Computed values

## dissociation of adsorbed BH₂Br into adsorbed BHBr and H on Mo(321)
harmonic transition-state theory on rev-vdW-DF2 results
remark: this method missed its lab check on barriers
log10 kf(200 °C) in s⁻¹: 7.5
log10 kf(300 °C) in s⁻¹: 8.5
log10 kf(400 °C) in s⁻¹: 9.2
log10(k_rev/s⁻¹) at 300 °C, per site at unit coverages: 7.8
log10 of the fraction of gas-phase collisions with the surface that lead to reaction at 300 °C: 0.0

## originally adsorbate-free Ge(100) with buckled dimer rows in p(2×2) order, with 1.6 HCl nm⁻² added by adsorption, reaction HCl(g) → HCl(surface, split or whole), cell area 1.28 nm²
rev-vdW-DF2//r2SCAN+rVV10 results
remark: r2SCAN+rVV10 missed its lab check on metals
coverage-averaged reaction energy, 0 → this coverage: -1.59 eV
interval-averaged reaction energy (coverage from 0.8/nm² to the current coverage): -1.60 eV

## tin substituting for gallium near the interface of amorphous Al₂O₃ on amorphous InGaZnO₄, in the amorphous InGaZnO₄, 2.5 Å away from interface 1
TASK results
remark: one site in one model; shallow levels aren't counted
stable charge q between the valence and conduction band edges of a-InGaZnO₄: 1 e

## ZnInGaO4 [R3m], P on In's site, with the pure elements as reservoirs
HSE06 results
remark: not checked against measurements
formation energy with the Fermi level at midgap: -0.67 eV
equilibrium charge state for a mid-gap Fermi level: 2 e
formation energy E_f of the defect with charge +2 for a Fermi level at the top of the valence band: -3.71 eV

## ring species CH₂CH₂CH₂CHCH adsorbed on hexagonal-phase MoSi₂(101̄1) with Si as the outermost layer
optB88-vdW//rev-vdW-DF2 results
remark: the same calculation in rev-vdW-DF2 missed its lab check
surface binding energy of the adsorbate, Eb (negative if bound): -1.45 eV
formation energy (reference species: CH₄(g), H₂(g)): 3.35 eV

## single Bi atom on free-standing ML 1H-MoS₂ with a pair of nearest-neighbour vacant S columns
r2SCAN+rVV10 results
remark: this method missed its lab check
E_sheet + E_free atom − E_sheet+atom at the most stable site: 2.97 eV
ETS (through-sheet penetration, free atom = 0): 0.55 eV
most favorable site energy measured from bulk bismuth: -0.43 eV
energy change on moving one Bi atom from the bulk to the transition state for crossing the sheet: 3.10 eV
energy at the global minimum site vs. adatom on the pristine sheet: -2.65 eV
transition-state energy for passing through the sheet, relative to an adatom on the pristine sheet: 0.88 eV

## dried amorphous SiO2, with strained, exposed Si and 1.4 free OH per nm², Cl atom (bonded to Si of the surface) of reacted ZrCl4 (split into Cl3Zr (on O) and Cl (on Si)), coverage 0.69 per nm²
PBEsol ΔSCF on r2SCAN+rVV10 geometries results
remark: its lab check passed, but had no case like this; one small patch, and a learned potential made the glass; the surface is metastable, as it has a lower form; other products may be lower
Cl 2p3/2 core ionization energy (relative to the vacuum level of the surface with no adsorbate, calibrated using one experimental peak): 205.96 eV

## H-atom loss from the weakly bound gas-phase complex CF₃SO₃H⁻ to give CF₃SO₃⁻, parent molecule: trifluoromethanesulfonic acid
ωB97M-V//ωB97X-D3(BJ) results
remark: not checked against measurements
fragmentation energy at 0 K: 1.06 eV

## gas-phase reaction Mg(OtBu)2 → Mg(OH)(OtBu) + Me2C=CH2
PBE0-D3(BJ) results
remark: not checked against measurements
ΔH_rxn at 298 K: 65.0 kJ mol⁻¹
reaction entropy at 298 K and 1 bar: 186 J/(mol K)

## gas-phase reaction Pt(CO)3(SMe2) → Pt(CO)2(SMe2) + CO
ωB97M-V//PBE0-D3(BJ) results
remark: not checked against measurements
bond dissociation enthalpy at 298 K: 52.6 kJ mol⁻¹
reaction Gibbs energy, ΔrG, at T = 298 K and p = 1 bar: 10 kJ mol⁻¹
reaction Gibbs energy, ΔrG, at T = 500 K and p = 1 bar: -20 kJ mol⁻¹
reaction Gibbs energy, ΔrG, at T = 700 K and p = 1 bar: -50 kJ mol⁻¹

## baddeleyite-type hafnium oxide, F at an interstitial site paired with F at the O position, charge -1, spin 1/2, on the O site with 3 Hf at a mean 2.08 Å, about C1 symmetry, nucleus: F with 3 Hf at 2.19 to 2.65 Å, 1 F at 2.23 Å and 3 O at 2.35 to 2.47 Å, part of the defect, 2.65 Å from the atom with the most spin
PBEsol on HSE06 geometries results
Voronoi spin population of the atom: 0.006 electrons

## dissociative ionization of gaseous ZrCl₄(NH₃) to ZrCl₄⁺ + NH₃ + 2e⁻ by electron impact
ωB97M-V//ωB97X-D3(BJ) results
remark: not checked against measurements
thermochemical threshold Eth(0 K): 12.25 eV

## diamond cubic Si [Fd-3m], interstitial Pd
DD-RSH-CAM results
remark: a lower state may be missing; a further charge may be stable; this method missed its lab check
only stable charge state: 0.00 e

## bare C54-TiSi2(001), C atom (bonded to 3 H and Pt; one of 2 alike) of intact adsorbed Pt(MeCp)Me3, coverage 0.64 per nm²
RPBE ΔSCF on r2SCAN+rVV10 geometries results
remark: its lab check passed, but had no case like this; the thin slab distorts; the surface is metastable, as it has a lower form; partly dissociated, with a bond stretched by over 18%; at best metastable, as a reacted form is lower
C 1s binding energy (referenced to the Fermi level, calibrated to one measured line): 283.28 eV

## monoclinic HZO (HfZrO₄) [Pc], Al at the Zr position, polar orthorhombic phase, Hf and Zr in alternate (001) planes, charge 0, spin 1/2, about C1 symmetry, nucleus: O with 1 Al at 1.97 Å, 1 Hf at 2.35 Å and 1 Zr at 2.47 Å, with the most spin
r2SCAN on HSE06 geometries results
remark: a lower, rearranged state exists; in a test radical the isotropic part was over 25% off the all-electron value
isotropic ¹⁷O HFCC: -94.8 MHz
anisotropic ¹⁷O hyperfine coupling constant b (A∥ = a + 2b): -114 MHz

## orthorhombic Al₃Ni [Pnma], 0.2 atomic percent excess nickel
r2SCAN + transition-state theory with r2SCAN vibrations results
remark: this method missed its lab check on diffusion in compounds; leaves out a mechanism that could be faster; a lower path may exist
Ea(Df.u., ∥ a, 300 °C) for net transport of whole formula units, non-tracer: 1.83 eV
log10 Da of whole formula units (Da in cm²/s, net transport along a, not tracer) at 100 °C: -26.9
log10 Da of whole formula units (Da in cm²/s, net transport along a, not tracer) at 300 °C: -18.2
log10 Da of whole formula units (Da in cm²/s, net transport along a, not tracer) at 400 °C: -15.8
pre-exponential D0 of the net-transport diffusivity of entire formula units in the a direction (not a tracer diffusivity): 0.008 cm²/s
activation volume of the non-tracer, net-transport diffusivity of entire formula units in the [100] direction: 0.83 atomic volumes

## CO adsorbed on the Si-terminated Mo₃Si(110) surface
rev-vdW-DF2 results
remark: this method missed its lab check on binding energies
Gibbs adsorption energy within the harmonic approximation at 200 °C and 10 Pa: -0.53 eV
Gibbs adsorption energy within the harmonic approximation at 300 °C and 10 Pa: -0.30 eV
Gibbs adsorption energy within the harmonic approximation at 400 °C and 10 Pa: -0.07 eV

## amorphous multicomponent oxide with In, Ga and Zn cations in a mole ratio of 10:1:1, O atom (bonded to 4 In at 2.20 to 2.44 Å), quenched structure 2, no defects
HSE06 on r2SCAN geometries results
remark: such values missed their lab check; a learned potential made the glass; the sign means little, as η is near 1
¹⁷O quadrupolar coupling constant C_Q: 2.82 MHz

## periclase (magnesium oxide), Fe at an interstitial site, q = +2, S = 4/2, without phonon–carrier scattering, n_def = 1×10²⁰ cm⁻³
HSE06 (partly with r2SCAN force constants) + T-matrix and Boltzmann transport results
remark: the same calculation in r2SCAN missed its lab check on dopants that give free carriers; the defect's scattering is probably a little low; leaves out scattering by the defect's spin or reorientation
phonon thermal conductivity kph at room temperature for a Casimir length of 20 nm: 13.9 W/mK
phonon thermal conductivity kph at room temperature for a Casimir length of 100 nm: 19.8 W/mK
phonon thermal conductivity kph at room temperature for a Casimir length of 1000 nm: 24.9 W/mK

## wurtzite-phase Al₀.₆₇Sc₀.₃₃N(0001) layer between two platinum (111) contacts held at the same potential, 8 cation planes thick, ordered alloy with zigzag chains of the rarer cation, at -2% biaxial strain, fcc Pt strained to fit the film, abrupt single-domain model
PBEsol with a finer k-mesh on r2SCAN+rVV10 geometries results
remark: the same calculation in r2SCAN+rVV10 missed its lab check; includes any change in the interface's bonding
ΔΦB for electrons (P away from electrode − P toward electrode): -0.39 eV

## the aqueous cleavage of the Si-N bond of Si(OH)3-NHSiH3 (a cluster model of silicon nitride) by water (helped by NH3), 3 further explicit waters, etchant at 1 mol/L, associative path
ωB97M-V/C-PCM//B3LYP-D4 results
remark: this method missed its lab check; ωB97M-V's Si-N barriers are far below those from measured etch rates
free energy of activation ΔG_act (25 °C, max. rise from reactants or any prior minimum): 68.6 kJ mol⁻¹
log10 k (Eyring, per bond, k in s⁻¹, 25 °C, 1 M etchant): 0.8

## one added water molecule (whole or as two hydroxyls) in amorphous In-Ga-Zn oxide (In:Ga:Zn = 2:1:2), Fermi level at the conduction band minimum, against water vapour
r²SCAN results
remark: a learned potential made the glass; not checked against measurements, and a related check on crystals missed; without dispersion
standard deviation over sites beside voids of the formation energy (charge 0, as two hydroxyls): 0.36 eV
standard deviation over sites beside voids of the formation energy (charge 0, as a whole molecule): 0.26 eV

## wurtzite gallium nitride [P6₃mc], Na at the Ga position, charge +1, spin 3/2, about C3v symmetry, nucleus: Na with 4 N at 2.22 to 2.23 Å, part of the defect, 2.23 Å from the atom with the most spin
DD-PBE0 on HSE06 geometries results
remark: the isotropic part lacks core polarization
a_iso(²³Na): -21.0 MHz
b(²³Na) [A∥ = a + 2b]: -1.61 MHz

## Ti on free-standing 1L h-BN with a V_B under +4% biaxial strain (tensile), in its adsorbed configuration
r2SCAN+rVV10 results
Bader effective charge of Ti, positive for electron loss: 1.62 e
Hirshfeld magnetic moment of Ti: 0.94 Bohr magnetons
N↑ − N↓: 1 Bohr magnetons
nearest-neighbor Ti–N distance: 1.87 Å